First-principles data

formula	space group	functional	result
rhombohedral AgPt2Rh	R-3m, rhombohedral	r²SCAN	ρλ along the worst axis 12.3 ×10⁻¹⁶ Ω m²; charge-current spin polarization P_j 3 %
orthorhombic pentamagnesium digallide (Mg5Ga2)	Ibam, orthorhombic	r²SCAN	ρλ along the worst axis 16.4 ×10⁻¹⁶ Ω m²
Mg7Sn5	C2/m	r²SCAN	ρλ along the worst axis 115 ×10⁻¹⁶ Ω m²
rhombohedral Rh2Sc4Zn	R-3m, rhombohedral	r²SCAN	ρλ along the worst axis 14.9 ×10⁻¹⁶ Ω m²
La5Ru2Pd	I4/mcm	r²SCAN	ρλ along the worst axis 30.2 ×10⁻¹⁶ Ω m²
rhombohedral MgSc2Zr	R3m, rhombohedral	r²SCAN	ρλ along the worst axis 71.2 ×10⁻¹⁶ Ω m²; charge-current spin polarization P_j 7 %
IrAl5	I4/mcm	r²SCAN	ρλ along the worst axis 40.5 ×10⁻¹⁶ Ω m²
hexagonal Al3Hf3Pd2Zn	P-62m, hexagonal	r²SCAN	ρλ along the worst axis 31.7 ×10⁻¹⁶ Ω m²
monoclinic palladium monoantimonide (PdSb)	P2_1/m, monoclinic	r²SCAN	ρλ along the worst axis 13.7 ×10⁻¹⁶ Ω m²
Na2YPaTe4	P2/m	r²SCAN+rVV10	ρλ along the worst axis 736 ×10⁻¹⁶ Ω m²
Sn3Sb2Se	P21/c	r²SCAN+rVV10	ρλ along the worst axis 21.1 ×10⁻¹⁶ Ω m²
hexagonal PtRe6Rh	P-6m2, hexagonal	r²SCAN	ρλ along the worst axis 12.7 ×10⁻¹⁶ Ω m²
orthorhombic BeGd2Ir2	Immm, orthorhombic	r²SCAN	ρλ along the worst axis 24.8 ×10⁻¹⁶ Ω m²; charge-current spin polarization P_j -28 %
rhombohedral AsS4Sc8Se3	R-3m, rhombohedral	r²SCAN	ρλ along the worst axis 23.8 ×10⁻¹⁶ Ω m²
Pd4InSb	Pnma	r²SCAN	ρλ along the worst axis 28.3 ×10⁻¹⁶ Ω m²
orthorhombic Mn3Pd4Pt	Cmmm, orthorhombic	r²SCAN	ρλ along the worst axis 16.2 ×10⁻¹⁶ Ω m²; charge-current spin polarization P_j 19 %
Y2PtZn3	Pmm2	r²SCAN	ρλ along the worst axis 16.6 ×10⁻¹⁶ Ω m²
monoclinic Br6Cu2Sb	C2/m, monoclinic	r²SCAN+U+rVV10	ρλ along the worst axis 460 ×10⁻¹⁶ Ω m²; charge-current spin polarization P_j -96 %
orthorhombic Ba2Ir3Sn5	Ibam, orthorhombic	r²SCAN	ρλ along the worst axis 37.7 ×10⁻¹⁶ Ω m²
orthorhombic AgAuZn3	Cmcm, orthorhombic	r²SCAN	ρλ along the worst axis 16.1 ×10⁻¹⁶ Ω m²
tetragonal Al3Co2Ti	P4/mmm, tetragonal	r²SCAN	ρλ along the worst axis 24.5 ×10⁻¹⁶ Ω m²
monoclinic Ag4GaIn	C2/m, monoclinic	r²SCAN	ρλ along the worst axis 12.1 ×10⁻¹⁶ Ω m²
orthorhombic La2MgSr	Immm, orthorhombic	r²SCAN	ρλ along the worst axis 30.3 ×10⁻¹⁶ Ω m²
V2Ni2Ga	Cmmm	r²SCAN	ρλ along the worst axis 24.2 ×10⁻¹⁶ Ω m²
Ni8As2P	C2/m	r²SCAN	ρλ along the worst axis 22.9 ×10⁻¹⁶ Ω m²
tetragonal Ba2CuPt3Sb4	P-4m2, tetragonal	r²SCAN	ρλ along the worst axis 45.0 ×10⁻¹⁶ Ω m²
orthorhombic FeHf3Zn2	Cmmm, orthorhombic	r²SCAN	ρλ along the worst axis 28.3 ×10⁻¹⁶ Ω m²; charge-current spin polarization P_j 32 %
LaRh3PtB	P6/mmm	r²SCAN	ρλ along the worst axis 18.8 ×10⁻¹⁶ Ω m²
orthorhombic LaPd5Sn2	Immm, orthorhombic	r²SCAN	ρλ along the worst axis 29.3 ×10⁻¹⁶ Ω m²
orthorhombic RuScZr2	Imm2, orthorhombic	r²SCAN	ρλ along the worst axis 19.1 ×10⁻¹⁶ Ω m²
MgIrB	P-6m2	r²SCAN	ρλ along the worst axis 11.3 ×10⁻¹⁶ Ω m²
orthorhombic La6SbSi2	Immm, orthorhombic	r²SCAN	ρλ along the worst axis 45.8 ×10⁻¹⁶ Ω m²; charge-current spin polarization P_j 27 %